DFT results

Sc<sub>3</sub>MgIn (Cmcm), (100) face / r²SCAN / surface energy σ 1.19 J/m^2
TiGeO<sub>4</sub> (F-43m) / r²SCAN / ΔE<sub>f</sub> -2.45 eV atom⁻¹
YZnAsO (P4/nmm), (100) face, against: water / HSE06, as a correction to r²SCAN+rVV10 / IP_HSE06 4.22 eV / HSE06 electron affinity 2.37 eV
L12 Pt3In (Pm-3m), (111) surface / r²SCAN / non-dissociative H<sub>2</sub>S adsorption energy with the r2SCAN functional -0.67 eV